Sr5Ge2N6 (space group C2/c, monoclinic), hydrogen interstitial, in equilibrium with the phases into which the crystal would decompose by r2SCAN with HSE06 band edges → formation energy with Fermi level at valence band top (charge +1) -0.82 eV, formation energy with Fermi level at valence band top (charge -1) 3.30 eV
La2ZnPdO6 (space group P2_1/c, monoclinic), promethium replacing lanthanum, in equilibrium with the phases into which the crystal would decompose by r2SCAN with HSE06 band edges → formation energy with Fermi level at valence band top (charge 0) 0.12 eV
Bi2TeO6 (space group P2_1/c, monoclinic), tellurium self-interstitial, in equilibrium with the phases into which the crystal would decompose by r2SCAN with HSE06 band edges (remark: further charges may be stable) → formation energy with Fermi level at valence band top (charge +4) -4.29 eV, formation energy with Fermi level at valence band top (charge +3) -1.71 eV, formation energy with Fermi level at valence band top (charge +2) -0.01 eV, formation energy with Fermi level at valence band top (charge +1) 2.65 eV, formation energy with Fermi level at valence band top (charge 0) 5.54 eV, formation energy with Fermi level at valence band top (charge -1) 9.55 eV
Cu2CdGeTe2Se2 (space group C2, monoclinic), selenium vacancy, in the growth that favours it most by r2SCAN+rVV10 with HSE06 band edges (remark: further charges may be stable) → formation energy with Fermi level at valence band top (charge 0) 1.53 eV
HgBeTe2 (space group I-42d, tetragonal), tellurium vacancy, in the growth that favours it most by r2SCAN+rVV10 with HSE06 band edges → formation energy with Fermi level at valence band top (charge +2) 1.03 eV, formation energy with Fermi level at valence band top (charge +1) 1.88 eV, formation energy with Fermi level at valence band top (charge 0) 1.71 eV, formation energy with Fermi level at valence band top (charge -1) 2.86 eV, formation energy with Fermi level at valence band top (charge -2) 3.49 eV
KNa2O(OH) (space group I4mm), O vacancy, site 2a at 0 0 0.36, in the growth that favours it most by r2SCAN with HSE06 band edges (remark: further charges may be stable) → formation energy with Fermi level at valence band top (charge +2) -2.92 eV, formation energy with Fermi level at valence band top (charge +1) -1.27 eV, formation energy with Fermi level at valence band top (charge 0) 0.84 eV
cubic antiperovskite Ca3PN, nitrogen vacancy, in the growth that favours it most by r2SCAN with HSE06 band edges (remark: further charges may be stable; The perfect crystal gains by a distortion that a defect or a carrier set off in another calculation, so it is probably unstable at 0 K, and these numbers are for the undistorted form) → formation energy with Fermi level at valence band top (charge +3) -0.91 eV, formation energy with Fermi level at valence band top (charge +2) -1.17 eV, formation energy with Fermi level at valence band top (charge +1) -0.26 eV, formation energy with Fermi level at valence band top (charge 0) 1.37 eV
Mg6TiO8 (space group Fm-3m), interstitial Mg, in the growth that favours it most by r2SCAN with HSE06 band edges (remark: further charges may be stable) → formation energy with Fermi level at valence band top (charge +2) -8.52 eV, formation energy with Fermi level at valence band top (charge +1) -4.74 eV
MoSeS (space group P-3m1, trigonal), sulfur self-interstitial, in the growth that favours it most by r2SCAN+rVV10 with HSE06 band edges (remark: further charges may be stable) → formation energy with Fermi level at valence band top (charge 0) 3.11 eV, formation energy with Fermi level at valence band top (charge -2) 5.79 eV
Ag2CdSiS4 (space group Pmn2_1, orthorhombic), fluorine replacing sulfur, site 2a at 0 0.39 0.87, in the growth that favours it most by r2SCAN with HSE06 band edges → formation energy with Fermi level at valence band top (charge +1) 0.04 eV, formation energy with Fermi level at valence band top (charge 0) 1.87 eV, formation energy with Fermi level at valence band top (charge -1) 3.18 eV
double perovskite Ba2TmNbO6, potassium replacing barium, in the growth that favours it most by r2SCAN with HSE06 band edges → formation energy with Fermi level at valence band top (charge +1) 0.98 eV, formation energy with Fermi level at valence band top (charge 0) 1.23 eV, formation energy with Fermi level at valence band top (charge -1) 1.85 eV
MgZn2(AsO4)2 (space group P2_1/c, monoclinic), aluminum replacing zinc, in the growth that favours it most by r2SCAN with HSE06 band edges → formation energy with Fermi level at valence band top (charge +1) -2.45 eV, formation energy with Fermi level at valence band top (charge -1) 6.18 eV
CaGa2As2 (space group P6_3/mmc, hexagonal), arsenic vacancy, in the growth that favours it most by r2SCAN with HSE06 band edges → formation energy with Fermi level at valence band top (charge -3) 2.73 eV
SnHPO4 (space group P21/c), O vacancy, site 4e at 0.49 0.08 0.77, in equilibrium with the phases into which the crystal would decompose by r2SCAN+rVV10 with HSE06 band edges (remark: further charges may be stable) → formation energy with Fermi level at valence band top (charge +2) -2.13 eV, formation energy with Fermi level at valence band top (charge 0) 0.41 eV
Mg4Se3S (space group Pmn21), Se on S's site, in the growth that favours it most by r2SCAN+rVV10 with HSE06 band edges → formation energy with Fermi level at valence band top (charge 0) -0.07 eV
C14H10N6S4Zn (space group P2_12_12, orthorhombic), sulfur vacancy, site 4c at 0.25 0.56 0.21, in equilibrium with the phases into which the crystal would decompose by r2SCAN+rVV10 with HSE06 band edges → formation energy with Fermi level at valence band top (charge 0) 1.17 eV